{"compound": "LiEu2ZnIn2", "space_group": "P-6m2", "method": "r2SCAN meta-GGA", "volume per atom [A^3/atom]": 26.2}
{"compound": "Zr6Fe14Co8Zn", "space_group": "F-43m, no. 216", "method": "r2SCAN meta-GGA", "volume per atom [A^3/atom]": 13.8}
{"compound": "Cs2Pd3Se5", "space_group": "P-6m2", "method": "HSEsol", "volume per atom [A^3/atom]": 29.5}
{"compound": "Fe3VO7", "space_group": "R3m", "method": "r2SCAN+U", "volume per atom [A^3/atom]": 12.4}
{"compound": "Ti2VSi6", "space_group": "Cmcm, no. 63", "method": "r2SCAN meta-GGA", "volume per atom [A^3/atom]": 13.7}
{"compound": "Sr2CoRuO6", "space_group": "C2/m, no. 12", "method": "r2SCAN meta-GGA", "volume per atom [A^3/atom]": 12.2}
{"compound": "LiMoN2", "space_group": "P63/mmc, no. 194", "method": "r2SCAN meta-GGA", "volume per atom [A^3/atom]": 9.5}
{"compound": "Fe3V3Mo2O18", "space_group": "P3, no. 143", "method": "r2SCAN+U", "volume per atom [A^3/atom]": 18.3}
{"compound": "Na3Ni2O4I", "space_group": "P21/m, no. 11", "method": "r2SCAN meta-GGA", "volume per atom [A^3/atom]": 14.4}
{"compound": "LiSrNpN3", "space_group": "Cmcm", "method": "r2SCAN meta-GGA", "volume per atom [A^3/atom]": 13.7}
{"compound": "LiCl·6H2O", "space_group": "P-1, no. 2", "method": "r2SCAN+D3", "volume per atom [A^3/atom]": 8.3}
{"compound": "Co2TiI7", "space_group": "C2/m, no. 12", "method": "r2SCAN+U+rVV10", "volume per atom [A^3/atom]": 33.4}
{"compound": "Mg16NbAl12", "space_group": "I-43m, no. 217", "method": "r2SCAN meta-GGA", "volume per atom [A^3/atom]": 19.2}
{"compound": "TlAuSe2", "space_group": "P4/mbm", "method": "r2SCAN meta-GGA", "volume per atom [A^3/atom]": 27.8}
{"compound": "LaNi13", "space_group": "Fm-3c, no. 226", "method": "r2SCAN+rVV10", "volume per atom [A^3/atom]": 12.3}
{"compound": "Pr2AuSb4", "space_group": "P-4m2, no. 115", "method": "DFT (PBEsol)", "volume per atom [A^3/atom]": 27.4}